DFT results

Formula & Space group & Functional & Remark & Result \\
\hline
Be3SeS2 & Imm2 & r2SCAN meta-GGA & - & lattice thermal conductivity along a at 300 K by the Boltzmann equation in r2SCAN 54.33 W/(m K); lattice thermal conductivity along b at 300 K by the Boltzmann equation in r2SCAN 78.28 W/(m K); lattice thermal conductivity along c at 300 K by the Boltzmann equation in r2SCAN 54.61 W/(m K); free path beyond which half of the heat is carried at 300 K by the Boltzmann equation in r2SCAN 231.5 nm; mean lattice thermal conductivity with one isotope of each element at 300 K by the Boltzmann equation in r2SCAN 74.62 W/(m K); share of the heat-carrying phonons' scattering that is by four-phonon collisions at 300 K by the Boltzmann equation in r2SCAN 3.5 % \\
AlMg₂AgSe₄ & I-42m & r2SCAN+rVV10 & - & lattice thermal conductivity along a at 300 K by the Boltzmann equation in r2SCAN 2.66 W/(m K); lattice thermal conductivity along b at 300 K by the Boltzmann equation in r2SCAN 2.66 W/(m K); lattice thermal conductivity along c at 300 K by the Boltzmann equation in r2SCAN 2.50 W/(m K); free path beyond which half of the heat is carried at 300 K by the Boltzmann equation in r2SCAN 66.9 nm; mean lattice thermal conductivity with one isotope of each element at 300 K by the Boltzmann equation in r2SCAN 2.64 W/(m K); share of the heat-carrying phonons' scattering that is by four-phonon collisions at 300 K by the Boltzmann equation in r2SCAN 24.6 % \\
Cu2CdGeTe4 & I-42m & r2SCAN+rVV10 & - & lattice thermal conductivity along a at 300 K by the Boltzmann equation in r2SCAN 5.54 W/(m K); lattice thermal conductivity along b at 300 K by the Boltzmann equation in r2SCAN 5.54 W/(m K); lattice thermal conductivity along c at 300 K by the Boltzmann equation in r2SCAN 4.33 W/(m K); free path beyond which half of the heat is carried at 300 K by the Boltzmann equation in r2SCAN 100.5 nm; mean lattice thermal conductivity with one isotope of each element at 300 K by the Boltzmann equation in r2SCAN 5.21 W/(m K); share of the heat-carrying phonons' scattering that is by four-phonon collisions at 300 K by the Boltzmann equation in r2SCAN 18.0 % \\
Pt₅Pd₃Se₈ & Pmmm & r2SCAN meta-GGA & without scattering by electrons & lattice thermal conductivity along a at 300 K by the Boltzmann equation in r2SCAN 24.60 W/(m K); lattice thermal conductivity along b at 300 K by the Boltzmann equation in r2SCAN 18.94 W/(m K); lattice thermal conductivity along c at 300 K by the Boltzmann equation in r2SCAN 16.08 W/(m K); mean lattice thermal conductivity with one isotope of each element at 300 K by the Boltzmann equation in r2SCAN 20.39 W/(m K); lattice thermal conductivity in its best direction at 300 K by the Boltzmann equation in r2SCAN 24.60 W/(m K) \\
layered perovskite lanthanum dititanate & P2₁ & r2SCAN meta-GGA & - & lattice thermal conductivity along a at 300 K by the Boltzmann equation in r2SCAN 2.36 W/(m K); lattice thermal conductivity along b at 300 K by the Boltzmann equation in r2SCAN 2.11 W/(m K); lattice thermal conductivity along c at 300 K by the Boltzmann equation in r2SCAN 1.14 W/(m K); free path beyond which half of the heat is carried at 300 K by the Boltzmann equation in r2SCAN 8.6 nm; mean lattice thermal conductivity with one isotope of each element at 300 K by the Boltzmann equation in r2SCAN 1.86 W/(m K); share of the heat-carrying phonons' scattering that is by four-phonon collisions at 300 K by the Boltzmann equation in r2SCAN 9.7 % \\
Ra2ZrSi2O8 & C2/m & r2SCAN meta-GGA & - & lattice thermal conductivity along a at 300 K by the Boltzmann equation in r2SCAN 2.19 W/(m K); lattice thermal conductivity along b at 300 K by the Boltzmann equation in r2SCAN 3.44 W/(m K); lattice thermal conductivity along c at 300 K by the Boltzmann equation in r2SCAN 1.88 W/(m K); free path beyond which half of the heat is carried at 300 K by the Boltzmann equation in r2SCAN 44.6 nm; mean lattice thermal conductivity with one isotope of each element at 300 K by the Boltzmann equation in r2SCAN 2.51 W/(m K); share of the heat-carrying phonons' scattering that is by four-phonon collisions at 300 K by the Boltzmann equation in r2SCAN 12.4 % \\
CdAg₂SiTe₄ & I-4 & r2SCAN+rVV10 & - & lattice thermal conductivity along a at 300 K by the Boltzmann equation in r2SCAN 0.77 W/(m K); lattice thermal conductivity along b at 300 K by the Boltzmann equation in r2SCAN 0.77 W/(m K); lattice thermal conductivity along c at 300 K by the Boltzmann equation in r2SCAN 0.70 W/(m K); free path beyond which half of the heat is carried at 300 K by the Boltzmann equation in r2SCAN 30.8 nm; mean lattice thermal conductivity with one isotope of each element at 300 K by the Boltzmann equation in r2SCAN 0.75 W/(m K); share of the heat-carrying phonons' scattering that is by four-phonon collisions at 300 K by the Boltzmann equation in r2SCAN 30.3 % \\
CsNaSn2Sb2 & R3m & r2SCAN+rVV10 & - & lattice thermal conductivity along a at 300 K by the Boltzmann equation in r2SCAN 1.21 W/(m K); lattice thermal conductivity along b at 300 K by the Boltzmann equation in r2SCAN 1.21 W/(m K); lattice thermal conductivity along c at 300 K by the Boltzmann equation in r2SCAN 0.72 W/(m K); free path beyond which half of the heat is carried at 300 K by the Boltzmann equation in r2SCAN 11.7 nm; mean lattice thermal conductivity with one isotope of each element at 300 K by the Boltzmann equation in r2SCAN 1.05 W/(m K); share of the heat-carrying phonons' scattering that is by four-phonon collisions at 300 K by the Boltzmann equation in r2SCAN 14.8 % \\